DFT results

[DFT-r2SCAN] Ni2Cu3Al3 [No. 12]: atomic volume = 12 Å³ per atom